DFT results

gaseous MgCp(NCO), name: (cyclopentadienyl)(isocyanato)magnesium | ωB97M-V without VV10//ωB97X-D3(BJ) (remark: not checked against measurements) | average static electronic dipole polarizability: 13.7 Å3
gaseous SnCl4, name: tin tetrachloride | ωB97M-V without VV10//ωB97X-D3(BJ) (remark: not checked against measurements) | average static electronic dipole polarizability: 13.8 Å3